DFT-PBEsol gives Ag_Co in C15 TiCo2 (1 in 16) a density of states within about 0.4 eV of the Fermi level of 1.406 states/eV per atom.

WC gives Ba2PdAu6Si (R-3m) a density of states within about 0.4 eV of the Fermi level of 0.379 states/eV per atom.

r²SCAN+SOC predicts that TaWSe3Te (Imm2, orthorhombic) has a density of states within about 0.4 eV of the Fermi level of 0.384 states/eV per atom.

r²SCAN+SOC predicts that Pt substituting for Au in SrAu2Ga (P63/mmc) (1 in 16) has a density of states within about 0.4 eV of the Fermi level of 0.407 states/eV per atom.

DFT-HSE06 predicts that neutral V_W (site 1 of 3) in NbW3SSe7 (Pm, monoclinic) (24-atom cell) (remark: doubtful: the cell, or its vacuum, may be too small for this result) has a density of states within about 0.4 eV of the Fermi level of 0.060 states/eV per atom.

DFT (LDA) predicts that neutral N_i in Zn2Ga (I4/mmm, tetragonal) (27-atom cell) has a density of states within about 0.4 eV of the Fermi level of 0.271 states/eV per atom.

mBEEF predicts that Hf2W2C3Si (P63/mmc) has a density of states within about 0.4 eV of the Fermi level of 0.344 states/eV per atom.

optB88-vdW gives Zn_Co in ScCoSn4 (Fmmm, orthorhombic) (1 in 4) a density of states within about 0.4 eV of the Fermi level of 0.603 states/eV per atom.

As measured, MnCo2Si (Fm-3m) has an ordered moment of 3.57 μB (Heusler, for Mn). As measured, MnCo2Si (phase not stated) has a magnetic anisotropy constant of 0.009 MJ/m³ (cubic anisotropy, magnitude only, in-plane easy axis [110], (001) epitaxial annealed film, Brillouin light scattering). DFT-PBEsol predicts that Heusler MnCo2Si has a density of states within about 0.4 eV of the Fermi level of 0.388 states/eV per atom, a spin polarisation near the Fermi level of 57.91 %, a largest spin moment on one atom of 2.937 μB, a magnetocrystalline anisotropy (positive for an easy axis) of 0.000 meV/atom, a magnetocrystalline anisotropy per volume (positive for an easy axis) of 0.000 MJ/m³ and an orbital moment of the most magnetic element of 0.013 μB.

optB88-vdW predicts that Ru2IrSi3 (P4/mmm, tetragonal) has a density of states within about 0.4 eV of the Fermi level of 0.537 states/eV per atom.

HISS gives Ta3B2 (P4/mbm) a density of states within about 0.4 eV of the Fermi level of 0.200 states/eV per atom.

DFT-HSE06 predicts that a neutral Hf vacancy in HfTa3C4 (Cmmm) (32-atom cell) has a density of states within about 0.4 eV of the Fermi level of 0.196 states/eV per atom.

HISS predicts that Zr16Zn15Cu (Fm-3m, cubic) has a density of states within about 0.4 eV of the Fermi level of 0.341 states/eV per atom.

BEEF-vdW predicts that Pt_Ni in ordered Hf0.5Ti0.5Ni2 (F-43m, cubic) (1 in 16) has a density of states within about 0.4 eV of the Fermi level of 1.163 states/eV per atom.

DFT-r2SCAN gives neutral V_Rh in Rh2PdSn (I4/mmm, tetragonal) (32-atom cell) a density of states within about 0.4 eV of the Fermi level of 1.004 states/eV per atom.

DFT-r2SCAN predicts that Se_S (next to 3 W) in a sheet of TaW2SnS8 (1 in 32) has a density of states within about 0.4 eV of the Fermi level of 0.273 states/eV per atom.